DFT results

When a N antisite on the O site in sinoite (disilicon dinitride oxide) (q = +1, S = 1, approx. Cs point group) is calculated with PBEsol on HSE06 geometries (remark: HSE06, which gave the structure, may spread the hole too far), the spin population summed over all N atoms is 1.92 electrons, the spin population summed over all O atoms is 0.07 electrons and the spin population summed over all Si atoms is 0.01 electrons. When a Ti-for-Si substitution in beta-silicon nitride (q = -1, S = 1/2, approximate Cs symmetry) is calculated with HSE06, the spin population summed over all N atoms is 0.10 electrons, the spin population summed over all Si atoms is 0.06 electrons and the spin population summed over all Ti atoms is 0.84 electrons. When interstitial N in wurtzite zinc oxide in No. 186 (q = +2, S = 1/2, approximate Cs symmetry) is calculated with PBEsol on HSE06 geometries (remark: this charge is never the stable one), the spin population summed over all N atoms is 0.60 electrons, the spin population summed over all O atoms is 0.35 electrons and the spin population summed over all Zn atoms is 0.05 electrons. When a N-for-O substitution adjacent to a Sn-for-Si substitution in alpha-quartz silica in No. 154 (0 charge state, S = 1/2, symmetry close to C1) is calculated with HSE06, the spin population summed over all N atoms is 0.92 electrons, the spin population summed over all O atoms is 0.08 electrons, the spin population summed over all Si atoms is 0.01 electrons and the spin population summed over all Sn atoms is 0.00 electrons. We ran HSE06 on a N-for-O substitution adjacent to an O vacancy in rutile tin dioxide (charge state +2, total spin 1/2, approximate point group C2v) and found that its spin population summed over all N atoms is 0.94 electrons, its spin population summed over all O atoms is 0.09 electrons and its spin population summed over all Sn atoms is -0.03 electrons. We ran PBEsol on HSE06 geometries on substitutional N adjacent to interstitial O in diamond cubic silicon (0 charge state, S = 1/2, symmetry close to C1) and found that its spin population summed over all N atoms is 0.05 electrons, its spin population summed over all O atoms is 0.01 electrons and its spin population summed over all Si atoms is 0.94 electrons.